compound; symmetry; experiment; functional; compression modulus [GPa]
B₃GaP₂Sb₂; Cmm2, no. 35; -; DFT (LDA); 112
N₂ScY; P4/nmm, no. 129; -; PET-MAD-S 1.6+D3(BJ) (machine-learned potential); 161
L10 AuPd; P4/mmm, no. 123; -; PET-OMAD-S (machine-learned potential); 177
ordered In₀.₆Ga₀.₄As; Cm, no. 8; -; PET-OMAD-S (machine-learned potential); 57
Ge₅MgMn₆Sn; P6̄m2, no. 187; -; PET-OMat-S (machine-learned potential); 105
O₃SnZn; C2/m, no. 12; -; DFT (LDA); 140
As₃GaIn₅Sb₃; Cm, no. 8; -; SevenNet-l3i5+D3(BJ) (machine-learned potential); 48
ordered Hf₀.₇₅Zr₀.₂₅O₂; P1, no. 1; -; MACE-MPA-0+D3(BJ) (machine-learned potential); 215
SnSiGe2S4Se4; Pm; -; PBE+D3(BJ); 39
ordered AlAs₀.₇₅P₀.₂₅; P4̄3m, no. 215; -; MACE-MPA-0+D3(BJ) (machine-learned potential); 93
CsI; Fm3̄m, no. 225; CsI (CsCl structure, Pm-3m): bulk modulus = 12.8 GPa (298 K, adiabatic); PBE+D4; 10
As₄Ga₃In₂P; R3m, no. 160; -; PET-OMAD-S (machine-learned potential); 61